First-principles data

Calculations on As replacing O (As$_\text{O}$) in corundum (aluminum oxide) (-1 charge state, excluding phonon scattering by free carriers, isotropic average) with PBEsol (partly with r2SCAN force constants) + T-matrix and Boltzmann transport (remark: the same calculation in r2SCAN missed its lab check on dopants that give free carriers; the defect's scattering is probably a little low) yield a k$_L$ (300 K, defect conc. 1e17 cm⁻³) of 36.4 W m-1 K-1, a κ$_L$ at 300 K with 1 × 10¹⁸ defects/cm³ of 36.2 W m-1 K-1, a κ$_{ph}$ (T = 300 K, n$_{def}$ = 1 × 10¹⁹ cm⁻³) of 33.9 W m-1 K-1, a phonon thermal conductivity at 300 K and a defect density of 1 × 10²⁰ cm⁻³ of 23.7 W m-1 K-1 and a lattice thermal conductivity κ$_L$ (300 K, 1e21 defects/cm³) of 10.7 W m-1 K-1.
With PBEsol (partly with r2SCAN force constants) + T-matrix and Boltzmann transport, we obtain for Cl replacing O (Cl$_\text{O}$) in β-gallium(III) oxide (space group #12) (O site (CN = 3, two octahedral Ga neighbors), defect charge +1, carrier scattering of phonons excluded, mean over crystal directions) (remark: the same calculation in r2SCAN missed its lab check on dopants that give free carriers; the defect's scattering is probably a little low) a k$_L$ (300 K, defect conc. 1e17 cm⁻³) of 17.0 W m-1 K-1, a κ$_L$ at 300 K with 1 × 10¹⁸ defects/cm³ of 16.9 W m-1 K-1, a κ$_{ph}$ (T = 300 K, n$_{def}$ = 1 × 10¹⁹ cm⁻³) of 16.7 W m-1 K-1, a phonon thermal conductivity at 300 K and a defect density of 1 × 10²⁰ cm⁻³ of 15.2 W m-1 K-1 and a lattice thermal conductivity κ$_L$ (300 K, 1e21 defects/cm³) of 10.0 W m-1 K-1.